First-principles data

Formula & Space group & Case & Theory & Remark & Result \\
\hline
ordered Ba$_{0.75}$Sr$_{0.25}$Si$_2$ & #155 & - & DFT-HSE06 & doubtful: it includes the strain energy of another functional's geometry & BaSi$_2$–SrSi$_2$ mixing energy (P4332 endmembers as reference) 1.245 meV/atom \\
PbSnZnBeP$_4$ & #82 & - & HISS & - & calculated band gap 1.3 eV \\
Cd4MnSeTe4 & R3m & - & DFT-HSE06 & not the ground state & E$_f$ -0.6 eV/atom \\
YAu2Ge2 & I4/mmm & at 9 GPa & HSEsol & - & calculated band gap 0.0 eV \\